Simulation summary

rev-vdW-DF2 run on single In dopant replacing a host atom 2.3 Å under the Pt(111) surface finished: vertical position of In above the clean surface's outermost atoms = -2.17 Å, deviation of the indium atom from the regular lattice position = 0.13 Å, shortest d(In–Pt) = 2.79 Å, q_Bader(In) = 1.07 e, largest atomic displacement in the host lattice = 0.09 Å
rev-vdW-DF2 run on In in place of one Co atom in the top plane of the ferromagnetic Co(0001) surface, off-site relaxation of In finished: vertical position of In above the clean surface's outermost atoms = 0.85 Å, deviation of the indium atom from the regular lattice position = 0.85 Å, shortest d(In–Co) = 2.66 Å, q_Bader(In) = 0.26 e, change in the slab's magnetic moment = -2.4 μB, largest atomic displacement in the host lattice = 0.05 Å
rev-vdW-DF2 run on Ru/Si-terminated RuSi(110) (CsCl structure) with one Si atom at a depth of 2.1 Å replaced by In finished: vertical position of In above the clean surface's outermost atoms = -2.09 Å, deviation of the indium atom from the regular lattice position = 0.01 Å, shortest d(In–Ru) = 2.59 Å, shortest d(In–Si) = 2.93 Å, q_Bader(In) = 0.66 e, largest atomic displacement in the host lattice = 0.17 Å
rev-vdW-DF2 run on indium replacing one host atom in the outermost plane of the tantalum (110) surface finished: vertical position of In above the clean surface's outermost atoms = 0.35 Å, deviation of the indium atom from the regular lattice position = 0.35 Å, shortest d(In–Ta) = 3.01 Å, q_Bader(In) = -0.42 e, largest atomic displacement in the host lattice = 0.13 Å
rev-vdW-DF2 run on single In dopant replacing a host atom 4.2 Å under the Ru(0001) surface finished: vertical position of In above the clean surface's outermost atoms = -4.18 Å, deviation of the indium atom from the regular lattice position = 0.01 Å, shortest d(In–Ru) = 2.73 Å, q_Bader(In) = 0.48 e, largest atomic displacement in the host lattice = 0.12 Å
rev-vdW-DF2 run on In_Nb defect 4.1 Å beneath the Si-terminated (101̄2) surface of NbSi₂ finished: vertical position of In above the clean surface's outermost atoms = -4.05 Å, deviation of the indium atom from the regular lattice position = 0.09 Å, shortest d(In–Si) = 2.75 Å, shortest d(In–Nb) = 3.07 Å, q_Bader(In) = 0.33 e, largest atomic displacement in the host lattice = 0.29 Å
rev-vdW-DF2 run on In in place of one Ta atom 4.0 Å below the Al-terminated Al3Ta(110) surface finished: vertical position of In above the clean surface's outermost atoms = -3.25 Å, deviation of the indium atom from the regular lattice position = 0.72 Å, shortest d(In–Al) = 2.77 Å, shortest d(In–Ta) = 3.34 Å, q_Bader(In) = -0.73 e, largest atomic displacement in the host lattice = 0.66 Å
rev-vdW-DF2 run on substitutional In at the Rh site 2.3 Å below the Al/Rh-terminated RhAl(110) surface (remark: metastable, as a structure with a displaced host atom lies over 1 eV lower) finished: vertical position of In above the clean surface's outermost atoms = -2.00 Å, deviation of the indium atom from the regular lattice position = 0.25 Å, shortest d(In–Al) = 2.72 Å, shortest d(In–Rh) = 2.76 Å, q_Bader(In) = -0.09 e, largest atomic displacement in the host lattice = 0.44 Å
rev-vdW-DF2 run on substitutional indium impurity on a host site 2.2 Å below the stepped (211) face of rhodium finished: vertical position of In above the clean surface's outermost atoms = -2.21 Å, deviation of the indium atom from the regular lattice position = 0.02 Å, shortest d(In–Rh) = 2.68 Å, q_Bader(In) = 0.76 e, largest atomic displacement in the host lattice = 0.09 Å
rev-vdW-DF2 run on In_Si defect 1.4 Å beneath the Si-terminated MnP-type RhSi(011) surface, cell edges b₀ < a₀ < c₀, In sits off the site in the optimized structure finished: vertical position of In above the clean surface's outermost atoms = 0.79 Å, deviation of the indium atom from the regular lattice position = 2.16 Å, shortest d(In–Rh) = 2.64 Å, shortest d(In–Si) = 2.71 Å, q_Bader(In) = 0.44 e, largest atomic displacement in the host lattice = 0.95 Å
rev-vdW-DF2 run on In in place of one Al atom 2.7 Å below the Al-terminated γ-TiAl(110) surface, indices of the four-atom cell finished: vertical position of In above the clean surface's outermost atoms = -2.73 Å, deviation of the indium atom from the regular lattice position = 0.01 Å, shortest d(In–Al) = 2.81 Å, shortest d(In–Ti) = 2.90 Å, q_Bader(In) = -1.20 e, largest atomic displacement in the host lattice = 0.09 Å
rev-vdW-DF2 run on WSi₂(112) (tetragonal, Si termination) with In on one top-plane Si site finished: vertical position of In above the clean surface's outermost atoms = 0.58 Å, deviation of the indium atom from the regular lattice position = 0.59 Å, shortest d(In–W) = 2.83 Å, shortest d(In–Si) = 2.87 Å, q_Bader(In) = 0.32 e, largest atomic displacement in the host lattice = 0.14 Å
rev-vdW-DF2 run on In_Ru defect 4.3 Å beneath the Al-terminated (100) surface of RuAl finished: vertical position of In above the clean surface's outermost atoms = -4.26 Å, deviation of the indium atom from the regular lattice position = 0.04 Å, shortest d(In–Al) = 2.77 Å, shortest d(In–Ru) = 2.91 Å, q_Bader(In) = -0.32 e, largest atomic displacement in the host lattice = 0.22 Å